Within r²SCAN with HSE06 band edges, Zr_Lu in LuAG (Al5Lu3O12) is found to have a transition level ε(+/0) measured from the VBM of 5.04 eV, a transition level ε(+/0) measured down from the CBM of 1.60 eV, a transition level ε(0/-) measured from the VBM of 6.39 eV and a transition level ε(0/-) measured down from the CBM of 0.24 eV.

Within CCSD(T) embedded in RPA+, V_O-mediated N_O diffusion in bixbyite Y2O3 (charge state +1) (remark: this method missed its lab check) is found to have an activation energy for 3D migration of 1.58 eV.

Within r²SCAN+rVV10, the (010) face of γ-SeO2 (a half-occupied layer of O termination above Se (out of SeO), O (out of SeO), O, a half-occupied layer of O and Se) is found to have an energy of occupied surface states above the valence band maximum of 0.43 eV, a lowest empty surface level below the bottom of the conduction band of 0.64 eV and a mean in-plane tensile surface stress of 0.2 N/m.

Within r²SCAN+rVV10 with HSE06 band edges, C_As in ordered InAs0.875P0.125 (F-43m, #216) (4a site (0, 0, 0), most favorable growth conditions for the defect) is found to have a defect formation energy ΔHD,q (q = 0, EF = EV) of 2.87 eV and a defect formation energy ΔHD,q (q = -1, EF = EV) of 2.90 eV.

Within r²SCAN+rVV10, the (10-14) face of ordered Mg0.5Zn0.5Te (R3m, #160) (a half-occupied layer of MgZn termination above Te, from the bulk band edges) is found to have a valence band maximum below the vacuum level of 6.10 eV.

The (101) surface of AgFeS2 (I-42d) (ending in S over Fe, from the bulk band edges) was studied in r2SCAN meta-GGA, where its CBM depth below vacuum equals 5.57 eV.

A random substitutional alloy of Cu2ZnSn0.375Ge0.625S4 (Pmn2_1, #31) was studied in HSE06 hybrid DFT, where its calculated bandgap equals 1.54 eV.

The (10-10) face of Al3ScC3 (P6_3/mmc, #194) (Al2C (out of Al3C3) termination above AlC2 (out of Al3C3) and 2 Sc) was studied in r2SCAN meta-GGA, where its mean in-plane tensile surface stress equals 2.1 N/m.

Within r2SCAN meta-GGA, the (0001) face of Hf2S (P-3m1, #164) (a half-occupied layer of S termination above Hf) is found to have a surface energy of 1.43 J/m2.

Within r²SCAN+rVV10 with HSE06 band edges, O on Sb's site in AgIn2SbTe2 (Cmc21) (remark: further charges may be stable) is found to have a transition level ε(+/-) measured from the VBM of 0.18 eV and a transition level ε(+/-) measured down from the CBM of 0.29 eV.

Zr2ON2 (P1, #1) was studied in r2SCAN meta-GGA, where its distance to the convex hull equals 0.0 meV/atom, its cohesive energy of the solid equals 7.16 eV/atom and its ρ equals 5.76 g/cm³.

Within r2SCAN meta-GGA, the (0001) face of Al7Cu2Y2La (R-3m, #166) (a half-occupied layer of Al termination above Y) is found to have a mean in-plane tensile surface stress of 2.0 N/m.